DFT results

## NaNiF3 in Pnma, temperature: 300 K
r2SCAN+U results
50% thermal conductivity accumulation frequency at 100 nm grain size: 78 1/cm
90% thermal conductivity accumulation frequency at 100 nm grain size: 310 1/cm

## Ti2FePtSb2 in I-42d, temperature: 300 K
r²SCAN results
grain-interior phonon thermal conductivity parallel to a at 100 nm grain size: 5.4 W m-1 K-1
intragrain lattice thermal conductivity along b for a grain size of 100 nm: 5.4 W m-1 K-1
grain-interior phonon thermal conductivity parallel to c at 100 nm grain size: 5.3 W m-1 K-1

## ordered BeSn0.5Si0.5As2 in I-4
r²SCAN results
volume per atom: 20.6 Å³/atom

## CdS in P63mc
r2SCAN and r2SCAN+rVV10 results
remark: signs depend on the cell's orientation
purely electronic Pockels coefficient r33: -1.95 pm/V
purely electronic Pockels coefficient r13: 1.04 pm/V
purely electronic Pockels coefficient r51: 1.04 pm/V

## Cu3Al in Pmmn
r²SCAN results
s11(0 K): 4.44 1/TPa
s22(0 K): 8.53 1/TPa
s33(0 K): 9.31 1/TPa
s12(0 K): -0.66 1/TPa
s13(0 K): -1.60 1/TPa
s23(0 K): -5.50 1/TPa

## SrLa2Se4 in Fd-3m, at 600 K
r2SCAN+rVV10 results
frequency at 50% cumulative lattice thermal conductivity: 29 1/cm
frequency at 90% cumulative lattice thermal conductivity: 106 1/cm

## Sm2SiO4Se in Pbcm
r²SCAN results
percent change in lattice parameter a per 1% change in volume: 0.33
axial strain ε_b (%) at a volume strain of 1%: 0.31
% change in c per 1% change in cell volume: 0.36

## AuCrSe4 in P2/m
r²SCAN results
F_vib including zero-point energy at 50 K: 29 meV per atom
F_vib including zero-point energy at 100 K: 24 meV per atom
F_vib including zero-point energy at 200 K: 3 meV per atom
F_vib including zero-point energy at 298 K: -28 meV per atom
F_vib including zero-point energy at 600 K: -169 meV per atom
F_vib including zero-point energy at 1000 K: -415 meV per atom

## NaMg4(AsO4)3 in I-42d
r²SCAN results
strongest IR peak position: 804 1/cm
I_IR of the strongest band: 1718 km/mol
total infrared absorption intensity: 10450 km/mol
highest polar LO phonon frequency: 909 1/cm

## ZnInGaSe2S2 in P1, hole transport
r2SCAN + spin-orbit coupling results
900 K Seebeck coefficient when doped to 1e+18 carriers per cubic centimeter: 754 μV K⁻¹
900 K Seebeck coefficient when doped to 1e+19 carriers per cubic centimeter: 556 μV K⁻¹
900 K Seebeck coefficient when doped to 1e+20 carriers per cubic centimeter: 360 μV K⁻¹
900 K Seebeck coefficient when doped to 1e+21 carriers per cubic centimeter: 180 μV K⁻¹

## KBaAsO4 in Pnma
r²SCAN results
hull distance: 0.0 meV per atom
atomization energy per atom: 4.75 eV per atom
crystallographic density D_x: 4.43 g/cc

## Sr2MgBiSb in Cmc21
r²SCAN results
remark: signs depend on the cell's orientation
second-harmonic generation coefficient d33: -13.8 pm/V
second-harmonic generation coefficient d31: 10.1 pm/V
second-harmonic generation coefficient d32: -9.40 pm/V

## AgFeF4 in Cmcm
r2SCAN+U results
minimum iron–fluorine bond distance d_min: 1.90 Å
minimum silver–fluorine bond distance d_min: 2.49 Å

## AlVW2O8 in P2/c, temperature: 600 K
r2SCAN+U results
50% thermal conductivity accumulation frequency at 100 nm grain size: 83 1/cm
90% thermal conductivity accumulation frequency at 100 nm grain size: 291 1/cm

## Ag2HgGeSeS3 in Cm, hole transport
r2SCAN + spin-orbit coupling results
remark: The undoped crystal's own electrons and holes change the coefficient by 10 μV/K or more up to 10¹⁹ per cm³ at 600 K and up to 10²⁰ at 900 K, and the second set's often at heavier doping and lower temperature too. Those values, of which some even have their sign reversed, hang on the gap, and on giving electrons and holes the same relaxation time. r2SCAN usually makes a gap too narrow. HSE06 gives these bands a gap of 1.04 eV
maximum power factor divided by relaxation time at 300 K: 20 ×10¹⁰ W/(m K² s)
maximum power factor divided by relaxation time at 600 K: 41 ×10¹⁰ W/(m K² s)
maximum power factor divided by relaxation time at 900 K: 56 ×10¹⁰ W/(m K² s)

## Sc3GeN in P4/mbm
r²SCAN results
pressure dependence ∂ν_i/∂P of the highest-frequency vibration: 7.5 cm-1/GPa
Grüneisen parameter of the highest-frequency mode: 1.78
lowest mode gamma of vibrations at 50 cm-1 or higher: -0.7
volumetric elastic modulus: 120 GPa

## ordered Mg0.75Cd0.25Te in P-4m2, hole transport
HSE06 + spin-orbit coupling results
900 K Seebeck coefficient when doped to 1e+18 carriers per cubic centimeter: 669 μV K⁻¹
900 K Seebeck coefficient when doped to 1e+19 carriers per cubic centimeter: 471 μV K⁻¹
900 K Seebeck coefficient when doped to 1e+20 carriers per cubic centimeter: 277 μV K⁻¹
900 K Seebeck coefficient when doped to 1e+21 carriers per cubic centimeter: 114 μV K⁻¹

## K2S3 in Cmc21
r2SCAN and r2SCAN+rVV10 results
largest electro-optic tensor element r_ij: 14.8 pm/V
max. electro-optic FOM (n³r): 124 pm/V
largest n³r divided by the dielectric constant along the field: 17.7 pm/V

## Ta(NH3)3F5 in P21/c
r2SCAN+rVV10 results
hull distance: 0.0 meV per atom
atomization energy per atom: 4.20 eV per atom
crystallographic density D_x: 3.72 g/cc
formation energy with SOC: -1.521 eV per atom

## AmAsO4 in I41/a
r²SCAN results
single-axis rms displacement u_rms (Am, 0 K): 0.028 Å
single-axis rms displacement u_rms (As, 0 K): 0.033 Å
single-axis rms displacement u_rms (O, 0 K): 0.056 Å

## Mn2TiGa in P4/mmm, inner-shell 2p electrons of Mn atoms, reference: ferromagnetic MnP, in space group 62
r²SCAN results
binding energy below the Fermi energy: 638.36 eV
core-level ΔE_b: -0.34 eV
core-level shift excluding final-state screening: -0.58 eV
final-state contribution to the CLS: 0.24 eV

## BaAg2Te2 in Pnma
r2SCAN+rVV10 results
theoretical band gap E_g: 1.10 eV

## PtS in P42/m
HSE06 + spin-orbit coupling results
undoped a-axis Seebeck coefficient at 600 K: -288 μV K⁻¹
undoped a-axis Seebeck coefficient at 900 K: -213 μV K⁻¹
Seebeck coefficient S_c of the undoped material at 600 K: -516 μV K⁻¹
Seebeck coefficient S_c of the undoped material at 900 K: -292 μV K⁻¹

## double perovskite La2FeCrO6 in P21/c, temperature: 300 K
r2SCAN+U results
lattice thermal conductivity κ_L: 4.7 W m-1 K-1
monoisotopic lattice thermal conductivity: 4.7 W m-1 K-1
κ_L at 100 nm grain size: 3.0 W m-1 K-1
lattice thermal diffusivity α_L: 1.7 mm²/s
volumetric specific heat at constant volume: 2.77 MJ/(m³ K)
anharmonic phonon linewidth as a percentage of phonon frequency (weighted by heat capacity): 2.5